DFT results

a 2-atom Co cluster on bare α-MoO3(010) (lowest form found, unreacted with the surface) was studied in rev-vdW-DF2 (remark: the same calculation in r2SCAN+rVV10 missed its lab check; may include a change of the surface itself; an atom lies within the surface; a cluster changed between flat and heaped in this method; the flat form isn't level), where its energy per metal atom referenced to the bulk phase of the metal equals 1.14 eV and its per-atom atomization energy of the supported cluster, to free atoms and the bare surface equals 4.03 eV.

a 5-atom Ru cluster on θ-TaN(0001), with a full layer of NH in the places of the next N (lowest form found, unreacted with the surface) was studied in GGA-PBEsol (remark: the same calculation in r2SCAN+rVV10 missed its lab check; rests on an intact structure that is metastable against reacting with the surface; an idealized termination), where its energy per metal atom referenced to the bulk phase of the metal equals 2.87 eV and its per-atom atomization energy of the supported cluster, to free atoms and the bare surface equals 4.89 eV.